Simulation summary

Mn6 O19 Sr7 (space group No. 12) / r²SCAN / volume: 12 Å3/atom